First-principles data

HSE predicts that dicalcium stannate (No. 55) has a calculated band gap of 4.5 eV. In experiments on it, the band gap is 5.05 eV.
HSE predicts that monoclinic Cu2SiS3 has a lowest antisite pair formation energy of 2.49 eV.
r²SCAN predicts that La3 Nb8 O24 (No. 12) has a total magnetic moment per atom of 0.0 μB/atom.
r²SCAN gives C1 Ta1 V3 (No. 62) an average volume per atom of 12 Å³ per atom.
the study of adsorption in BEEF-vdW (on RPBE's structures) gives Al3 Cu6 Li1(010) (No. 11) (slab: large) a BEEF-vdW ensemble spread of the S* binding energy of 0.16 eV.
r²SCAN gives As1 Cr7 Cs24 O28 (No. 1) (remark: the magnetic order is undecided) a total magnetic moment per atom of 0.1 μB/atom.
the study of adsorption in HSE06 (starting from r2SCAN's structures) predicts that the (100) surface of tetragonal BaTiO3 (P4mm) (slab: large) has a HSE06 adsorption energy of OH of 1.18 eV.
r2SCAN+rVV10 predicts that K2 Sn1 Sr1 Te4 (No. 121) has a ρ_calc of 4.60 g/cm^3, an energy above the lowest-energy combination of other phases of 25 meV per atom and a cohesive energy per atom of 3.25 eV per atom.
r²SCAN gives Mo1 W31 (No. 225) a bulk modulus B of 320 GPa.
DD-RSH-CAM with spin-orbit coupling gives Cd1 K2 O2 (No. 60) a calculated band gap of 4.3 eV.
r2SCAN+rVV10 gives MnGa15Bi8P8 (C2) a total magnetic moment per atom of 0.1 μB/atom.
the study of doping limits (r2SCAN, against HSE06's band edges) gives ilmenite-type LN (No. 148) a p-type dopability limit above the valence band edge of 2.42 eV, an n-type dopability limit below the conduction-band minimum (CBM) of 0.83 eV and a minimum of the electron and hole doping limits of 0.83 eV.
HSE gives potassium dititanate (No. 12) a calculated band gap of 5.0 eV.
the study of doping limits (r2SCAN, against HSE06's band edges) gives Li4SrN2 (I41/amd) an n-type dopability limit below the conduction-band minimum (CBM) of -0.87 eV, a p-type dopability limit above the valence band edge of 0.72 eV and a minimum of the electron and hole doping limits of -0.87 eV.
r²SCAN gives Pd1 Ta1(001) (No. 129) (remark: on (001), C next to Pd, H to Pd and Ta) a r2SCAN energy of CH4 fragments coadsorbed on neighboring sites of 0.61 eV.
RPBE predicts that As1 Bi1 Sn1 Zn1(10-14) (No. 160) has a surface formation energy of 0.2 J/m^2.
r2SCAN+rVV10 predicts that As1 Mn1 S3(33-1) (No. 12) has a surface formation energy of 0.4 J/m^2.
r2SCAN+rVV10 predicts that cadmium diarsenide(111) (No. 33) (remark: may be polar) has a surface formation energy of 0.7 J/m^2.
r2SCAN+rVV10 gives a neutral vacant Se site in In1 Se3 Y1 (No. 160) (under selenium-rich conditions) an energy of formation of 2.2 eV.
r2SCAN+rVV10 predicts that Pb3 Se24 Tb14(001) (No. 5) (remark: 4f levels left out) has an electron affinity χ from a semilocal functional of 3.42 eV and an ionization potential (semilocal DFT) of 5.54 eV.
r²SCAN predicts that calcite-type titanium(III) borate has a bulk modulus B of 192 GPa.
HSE gives xenotime-type scandium orthoarsenate a calculated E_g (direct) of 6.00 eV and a calculated electronic band gap E_g with SOC included of 6.00 eV.
r²SCAN gives N2 Ta1 Ti3(130) (No. 63) an E_vac − E_F of 4.1 eV.
r²SCAN predicts that Al2 Ge2 Sr1(10-11) (No. 164) has a r²SCAN adsorption energy of F of -1.703 eV.